Compound  Symmetry  System  Functional  Remark  Result
Zn2Ge5(NH2)4S10(1 0 0) slab  I-4, no. 82  -  r²SCAN  perhaps lowered by a distortion  surface energy γ 0.21 J/m^2
Ti2WMo2Mn6In  Immm, no. 71  -  r²SCAN  -  volume 15.1 Å^3/atom
BaHgGe2O6  C2/c  -  r²SCAN  -  ρ 6.34 g/cm³; energy relative to competing phases 54 meV/atom; energy of cohesion 4.57 eV atom⁻¹
HfMnNiZn2Ge4  Amm2, no. 38  -  r²SCAN  -  volume 17.7 Å^3/atom
AgInS2  P3m1  (11-21) surface  r²SCAN  -  surface energy γ 0.45 J/m^2
La2TiWS6 (lanthanum titanium tungsten sulfide)  P2_1/m, no. 11  -  r2SCAN+rVV10  -  E_form -1.82 eV atom⁻¹
SrScCoRuAg  I4/mmm  -  r²SCAN  -  volume 23.2 Å^3/atom
TcMn2B (technetium manganese boride)  Pnma, no. 62  -  r²SCAN  -  volume 11.1 Å^3/atom
GeRuSiO6  P2_1, no. 4  -  r²SCAN  -  E_form -1.93 eV atom⁻¹
FeNi3 intermetallic  P6_3/mmc, no. 194  (0001) surface plane  r²SCAN  -  surface energy γ 2.20 J/m^2
Ir2VO7 (iridium vanadium oxide)  P2_1/c, no. 14  -  r2SCAN+rVV10  the magnetic order is undecided  magnetic moment 0.00 μ_B/atom
NaMoRe2O6  P-1  -  r²SCAN  -  E_form -1.79 eV atom⁻¹
BiSi2O4  P222_1, no. 17  -  r2SCAN+rVV10  -  ρ 4.58 g/cm³; energy relative to competing phases 52 meV/atom; energy of cohesion 5.93 eV atom⁻¹; total density of states (TDOS) at E_F 0.00 per eV per atom
HfV2 intermetallic  I4_1/amd, no. 141  -  r²SCAN  -  highest magnetic moment on any atom 1.07 μB; μ_0M 0.00 T; unsigned degree of spin polarisation at E_F 0.00 %; magnetic energy difference ΔE = E_other − E_FM (lowest-energy other order) -21 meV per magnetic atom
CeRe4Al2  Cmmm  -  r²SCAN  -  ρ 12.17 g/cm³; energy relative to competing phases 77 meV/atom; energy of cohesion 6.11 eV atom⁻¹; total density of states (TDOS) at E_F 0.79 per eV per atom
Zr2TiMo4Se14 (zirconium titanium molybdenum selenide)  P312, no. 149  -  HSE  -  computed electronic band gap 0.68 eV
B1 lanthanum monoselenide  -  -  derived from ABINIT (r2SCAN) and from the RPA on formation and cohesion (on r2SCAN's orbitals)  -  random-phase approximation energy of formation relative to the DFT value 0.13 eV atom⁻¹
MgCoS2 (magnesium cobalt sulfide)  P6_3/mmc, no. 194  -  r2SCAN+rVV10  -  computed minimum direct band gap 0.60 eV
Fe3Zn  Fm-3m  -  r²SCAN  -  computed electronic band gap 0.00 eV
Ga2GeTe4  P2_12_12_1, no. 19  -  r2SCAN+rVV10  -  ρ 5.69 g/cm³; energy of cohesion 3.06 eV atom⁻¹
CuInGe2P4  I-4, no. 82  -  r2SCAN+rVV10  -  volume 20.4 Å^3/atom
HfMo2O6 (hafnium molybdenum oxide)  P2_1/c, no. 14  -  r²SCAN  -  E_form -2.64 eV atom⁻¹
InGe3N3  R-3  -  r²SCAN  -  E_form 0.06 eV atom⁻¹
Fe7Ge (iron germanide)  I4/mmm, no. 139  -  r²SCAN  -  magnetic moment 2.32 μ_B/atom
copper(I) vanadate (Cu3VO4)  I-42m, no. 121  -  r2SCAN+U+rVV10  -  ρ 5.47 g/cm³
BaCu4O5 (barium copper oxide)  P4/m, no. 83  -  r²SCAN  -  highest magnetic moment on any atom 0.52 μB; μ_0M 0.00 T; magnetic energy difference ΔE = E_other − E_FM (lowest-energy other order) -98 meV per magnetic atom
cadmium germanium phosphide chalcopyrite  -  -  r²SCAN  -  bulk modulus K 74 GPa
La3Rh4Zn4 intermetallic  Immm, no. 71  -  r²SCAN  -  volume 19.5 Å^3/atom
TaV2O6  Pc  -  r2SCAN+U  -  computed minimum direct band gap 0.32 eV
Zn3GaN3  Cmc21  -  r²SCAN  -  ρ 6.34 g/cm³; energy relative to competing phases 79 meV/atom; energy of cohesion 3.22 eV atom⁻¹
BaV3Rh5 intermetallic  Pnma, no. 62  -  r²SCAN  -  highest magnetic moment on any atom 0.86 μB; μ_0M 0.00 T; unsigned degree of spin polarisation at E_F 0.00 %; magnetic energy difference ΔE = E_other − E_FM (lowest-energy other order) -5 meV per magnetic atom
SrSeS2  P-421m  -  G0W0 with spin-orbit coupling  -  computed electronic band gap 2.71 eV